Computed values

| formula | space group | case | method | remark | result |
|---|---|---|---|---|---|
| cubic Y2O3 | #206 | V_O-V_Y associate, charge 0, spin 1/2, on the Y site with 6 O at a mean 2.28 Å, about C1 symmetry, nucleus: Y with 6 O at 2.12 to 2.39 Å, 2.39 Å from the atom with the most spin | hybrid DFT (HSE06) | this charge is never the stable one | spin-up minus spin-down electron count in the atom's Voronoi cell -0.006 electrons; l = 0 projected spin population in the atom's PAW sphere -0.001 electrons; PAW-sphere p spin population of the atom -0.004 electrons; d contribution to the site's PAW-sphere spin magnetisation -0.007 electrons |
| Sn-doped BAs (F-43m, 6.25% of B sites substituted, 2.3×10²¹ cm⁻³) | - | neutral dopants in a periodic supercell, undoped r2SCAN lattice parameters, without SOC | DFT (r2SCAN) | the same calculation in HSE06 missed its lab check | optical effective mass of electrons m*_opt 0.413 m₀; unscreened plasma frequency 2.76 eV |
| titanium diffusion along the Σ9 (114)[1-10] symmetric tilt grain boundary in bcc Mo | - | - | DFT-PBEsol | the same calculation in r2SCAN missed its lab check | excess energy of Ti on a substitutional site over the most favorable Ti configuration there 0.00 eV; energy of the Ti_Mo–V_Mo pair relative to the most stable Ti state there 1.52 eV; Ti interstitial(cy) energy relative to the Ti ground-state configuration there 1.39 eV |
| zinc-blende Si0.5Ge0.5 | - | Sn_Ge-V_Si associate, an ordered alloy, charge -1, spin 1/2, about Cs symmetry, nucleus: Si with 4 Ge at 2.40 to 2.46 Å, 4.54 Å from the atom with the most spin | PBEsol on HSE06 geometries | sensitive to the k-mesh | spin-up minus spin-down electron count in the atom's Voronoi cell -0.002 electrons |
| amorphous GaZnO_x (Ga/Zn = 5/1) | - | O atom (bonded to 3 Ga; 2.59 Å from the defect) at an O vacancy holding two H (charge 0; as two H on metals; the missing O was bonded to 2 Ga and 1 Zn; nearest metals Ga at 1.7 Å, Ga at 1.9 Å, Zn at 2.0 Å, Ga at 3.0 Å and Ga at 3.2 Å) | LAK on r2SCAN geometries | such values missed their lab check; a learned potential made the glass | nuclear quadrupole coupling constant C_Q of ¹⁷O 5.85 MHz |
| dried amorphous SiO2, with strained, exposed Si and 1.4 free OH per nm² | - | C atom (in C4H13N2Si; bonded to 3 H and N; one of 4 alike) of reacted SiH(NMe2)3 (split into C4H13N2Si (on O) and C2H6N (on Si)), coverage 0.69 per nm² | PBEsol ΔSCF on r2SCAN+rVV10 geometries | not checked against measurements; one small patch, and a learned potential made the glass; the surface is metastable, as it has a lower form; other products may be lower | EB(C 1s) − EB(C 1s, C bonded to 3 H and N in gas-phase SiH(NMe2)3) 0.16 eV |
| ordered Mg0.5Zn0.5Se | #115 | point defect Sc_Zn, ordered alloy, chemical potentials referenced to the elemental phases | rev-vdW-DF2 with HSE06 band edges | not checked against measurements | defect formation energy at mid-gap -1.72 eV; lowest-formation-energy charge state at midgap 1 e |
| gaseous Cu(acac)(PF3) | - | name: (acetylacetonato)(trifluorophosphine)copper | binary-encounter-Bethe (BEB) theory on G0W0 levels//ωB97X-D3(BJ) | not checked against measurements | total electron ionization (EI) cross-section maximum 24.9 Å²; position of the maximum in the electron ionisation cross-section 95 eV |